First-principles data

orthorhombic CoSe2 (space group Pnnm), (120) surface, a half-occupied layer of Co termination above 2 Se; r²SCAN; vertical relaxation of surface cobalt (negative towards the centre of the slab) -1.77 Å
Ga5O12Sc3 (space group Ia-3d), self-trapped electron polaron; r²SCAN; self-trapping energy E_ST 0.24 eV; level position below the CBM 1.01 eV; energy cost of the lattice distortion 0.77 eV
Aurivillius-phase Bi2CaO9Ta2 (space group Cmc2_1), lead-for-bismuth substitution; r²SCAN with HSE06 band edges; (+1/−1) defect level above the top of the valence band 1.28 eV; (+1/−1) defect level below the bottom of the conduction band 2.97 eV
H2LiO3P (space group Pna2_1), (210) surface, LiH3O2 termination above O, from the bulk band edges; r²SCAN; valence band maximum below the vacuum level 7.78 eV
In2O3, Au migration by the interstitial mechanism, bixbyite, charge +1; RPA+ on HSE06's orbitals (remark: this method missed its lab check); E_m (3D) 0.97 eV
Fr3LuO8P2 (space group P-3m1), missing oxygen atom, 2d position, fractional coordinates 1/3, 2/3, 0.87; r²SCAN with HSE06 band edges (remark: further charges may be stable); zero-phonon line for electron capture in charge state +1 3.22 eV; reorganization energy for electron capture by the q = +1 defect 1.74 eV; mean phonon energy of the q → q − 1 electron-capture transition with q = +1 68 meV; classical barrier for nonradiative electron capture in the +1 charge state 0.31 eV; emission peak energy for radiative electron capture in charge state +1 1.48 eV; emission bandwidth at room temperature for electron capture by a center of charge +1 0.87 eV
Pt3In0.75Mn0.25 (space group Pm-3m), statistically disordered mixed crystal; r²SCAN; energy of mixing 9.7 meV/atom; regular-solution interaction parameter 0.207 eV per shared site; net spin magnetization 0.30 μ_B/atom; mass density 17.9 g/cm^3; V/V_Vegard − 1 0.2 %
B2CoMg2Rh5 (space group P4/mbm), (100) surface, Rh termination above Mg; r²SCAN; workfunction 4.07 eV
HfZrO4 (space group Pc), Al on Zr's site next to Ti on Hf's site, an ordered alloy; PBE0 (remark: the host may rearrange around Al_Zr–Ti_Hf(+1)); (+1/0) defect level above the top of the valence band 0.96 eV
Br2Zn (space group I4_1/acd), fluorine-for-bromine substitution, Wyckoff position 16d at (0, 0.25, 0.0), chemical potential limit that minimizes the defect formation energy; r²SCAN+rVV10 with HSE06 band edges; charge-state 0 formation energy (E_F at the VB maximum) 0.44 eV; charge-state -1 formation energy (E_F at the VB maximum) 5.50 eV; charge-state -2 formation energy (E_F at the VB maximum) 8.99 eV
molybdenite (MoS2) (space group P6_3/mmc), tantalum-for-molybdenum substitution; r²SCAN+rVV10 with HSE06 band edges (remark: The perfect crystal gains by a distortion that a defect or a carrier set off in another calculation, so it is probably unstable at 0 K, and these numbers are for the undistorted form); (0/−1) defect level above the top of the valence band 0.09 eV; (0/−1) defect level below the bottom of the conduction band 1.35 eV
In2NTi6 (space group P-3m1), (10-11) surface, 2 Ti termination above In; r²SCAN; surface energy γ 1.98 J/m^2
Ruddlesden-Popper Sr3Fe2O6 (space group I4/mmm), (103) surface, ending in O over Sr, from the bulk band edges; r²SCAN+U; electron affinity 2.87 eV
La4O7S3Si2 (space group I4_1/amd), fluorine-for-oxygen substitution, Wyckoff site 32i, x = 0.12, y = 0.11, z = 0.04; r²SCAN with HSE06 band edges; (+1/−1) defect level above the top of the valence band 3.01 eV; (+1/−1) defect level below the bottom of the conduction band 0.73 eV
Cl5KSn2 (space group I4/mcm), (102) surface, Sn termination above Cl; r²SCAN+rVV10; computed band gap at the surface 3.16 eV
B2O4Zn (space group C2/c), (100) surface, B termination above 2 O, from the bulk band edges; r²SCAN; valence band maximum below the vacuum level 7.01 eV